Task: estimate the LAK on r2SCAN geometries result for an O atom (bonded to 3 In and 1 Zn; 2.75 Å from the defect) at an O vacancy holding one H (charge +1; as H on metal; the missing O was bonded to 4 In; nearest metals In at 2.2 Å, In at 2.3 Å, In at 2.5 Å, In at 2.5 Å and Ga at 3.5 Å) in a-InGaZnO₄ at a low density of 5.53 g/cm³ (remark: such values missed their lab check; a learned potential made the glass).
Answer: C_Q(¹⁷O) -2.49 MHz